Computed values

[LDA (VWN)] 1T-VSe2, +1.5% shear strain between [1-100] and [11-20]: net magnetic moment = 0.00 μB/atom
[N12] La2AsSe (No. 123): volume = 27.9 Å³/atom
[r²SCAN+D4+SOC] In4BSb5 (No. 44): formation energy = -0.01 eV/atom
[HSE06] In5N2P2As (No. 160): volume = 21.8 Å³/atom
[PET-OMAD-S (machine-learned potential)] Cu2CdPbS2Se2 (C2): lowest optical phonon at the zone centre (negative if imaginary) = 48.81 cm⁻¹
[PET-MAD-S 1.6 (machine-learned potential)] AlPS2Se2 (No. 1): shear modulus (Hill average) = 16.03 GPa, Young's modulus (Hill average) = 39.39 GPa, Poisson's ratio (Hill average) = 0.229, longitudinal speed of sound in a polycrystal = 3.829 km/s, transverse speed of sound in a polycrystal = 2.270 km/s, elastic Debye temperature = 256.2 K
[r²SCAN+D3(BJ)] BSe (No. 164): lowest optical phonon at the zone centre (negative if imaginary) = 131.9 cm⁻¹
[HSE12s] RuWO4 (No. 109): calculated smallest direct gap = 1.639 eV
[MACE-MPA-0 (machine-learned potential)] MgHf3O4 (No. 221): lowest optical phonon at the zone centre (negative if imaginary) = -87.14 cm⁻¹
[HSE06] Ca2Zn3Se4Te (No. 160): calculated smallest direct gap = 1.476 eV
[r²SCAN] ScRhCuAu (No. 47): electron-phonon coupling constant λ = 0.073, electrons' mean free path at 300 K = 46.15 nm
[vdW-DF3-opt2] Sr2MgBN3 (No. 123) (remark: without LO-TO splitting): highest zone-center phonon frequency = 1719 cm-1
[TPSSh] KTlS2 (No. 187), on the lattice of RbTlS2: calculated smallest direct gap = 2.360 eV
[r²SCAN+D4] Cd5ZnSeS3Te2 (No. 8), -2% biaxial strain in the (010) plane: calculated smallest direct gap = 1.141 eV
[r²SCAN] Sc2MgO4 (No. 160): lattice constant a = 3.388 Å, lattice constant c = 25.66 Å, density = 3.482 g/cm³, mean distance to the nearest neighbour = 2.017 Å
[PBEsol] inverse perovskite Sc3InN, -1.2% uniaxial strain along [110]: density of states within about 0.2 eV of the Fermi level = 0.456 states/eV per atom, energy relative to the unstrained cell = 1.662 meV/atom, uniaxial stress, positive in tension = -2.631 GPa
[r²SCAN] Co3N (No. 182), +1.5% uniaxial strain along [0001]: mean transverse strain = -0.531 %
[WC] TaRhIrAl (Pmmm): density of states within about 0.2 eV of the Fermi level = 0.720 states/eV per atom, mean Fermi velocity = 3.964 10⁵ m/s
[PBEsol] Na2ScGaS4 (No. 82): formation energy = -1.23 eV/atom
[PBEsol] LiSbSe2 (No. 166): lowest optical phonon at the zone centre (negative if imaginary) = 61.63 cm⁻¹
[PBEsol] ordered Mg0.375Cd0.125Zn0.5S (No. 156): static dielectric constant = 8.3
[r²SCAN] Pd5Sn7 (No. 107), -1.5% uniaxial strain along [100]: density of states within about 0.4 eV of the Fermi level = 0.352 states/eV per atom, energy relative to the unstrained cell = 1.428 meV/atom, uniaxial stress, positive in tension = -1.463 GPa
[r²SCAN+D3(BJ)-ATM] HfPdGeSi (Pmn21): formation energy = -0.43 eV/atom
[DD-r²SCANH] Ga4AlBN6 (No. 146), +2% uniaxial strain along [0001], other dimensions held: calculated band gap = 4.40 eV